{"formula": "SrHfTeO₆", "sg": "P312", "case": "on the lattice of SrPtTeO6", "xc": "DFT-PBEsol", "C33 [GPa]": 113.8, "C44 [GPa]": 42.61, "νH": 0.330, "polycrystalline longitudinal sound velocity [km s⁻¹]": 5.178, "speed of sound (shear waves, polycrystal) [km s⁻¹]": 2.611, "ΘD (elastic) [K]": 360.0}
{"formula": "BaPdCuGa", "sg": "R3m", "xc": "DFT (r2SCAN)", "C33 [GPa]": 86.42, "C44 [GPa]": 10.04, "νH": 0.340, "polycrystalline longitudinal sound velocity [km s⁻¹]": 3.547, "speed of sound (shear waves, polycrystal) [km s⁻¹]": 1.746, "ΘD (elastic) [K]": 204.2}